Simulation summary

Calculations on Sc5Bi4Te (I4/mmm) with PBEsol yield a density of states within about 0.4 eV of the Fermi energy of 0.347 states/eV per atom.
With vdW-DF-cx, we obtain for a neutral Ir antisite on the Te site (Ir_{Te}) in Zr6IrTe2 (P31m) (27-site supercell) a density of states within about 0.4 eV of the Fermi energy of 0.862 states/eV per atom.
With PBEsol, we obtain for a neutral La monovacancy (V_{La}) in LaPtSi2 (Cmcm) (32-site supercell) a density of states within about 0.4 eV of the Fermi energy of 0.412 states/eV per atom.
With PBEsol, we obtain for Zr5CoPb3 (P63/mcm) a density of states within about 0.4 eV of the Fermi energy of 0.882 states/eV per atom.